At the r²SCAN+rVV10 level, the band of the symmetric C-H stretch of CH3 bonded to Si (2 modes per cell) at the reacting site before the step O-H* + O-SiMe2(NMe2)* → (O)2SiMe2* + HNMe2 (earlier: SiMe2(NMe2)2 binds at O-H and loses NMe2 as HNMe2) on OH-terminated amorphous SiO2 (4.1 OH nm⁻²) (in-plane cell area of 1.5 nm²) (remark: such values missed their lab check in r2SCAN+rVV10; one small patch, and a learned potential made the glass) shows an intensity-weighted harmonic frequency ΣI_iω_i/ΣI_i of 3014 cm-1, a fundamental frequency in the Morse oscillator model of 2882 cm-1 and a harmonic freq. (deuterated, H → D) of 2166 cm-1.
At the r²SCAN+rVV10 level, a gain peak (mostly the Ge-H stretch of GeH bonded to Ge and Si) in the infrared difference spectrum (after less before, reacting groups only, field normal to the surface, 20 cm-1 line width) of the step GeH3* → GeH* + H2(g) (at the two atoms of one dimer (Ge-GeH3 and Ge-H)) on otherwise H-covered Si(001)-2×1 (2.4 nm² cell) (remark: the product may have lower forms) shows an ω_harm of 1806 cm-1.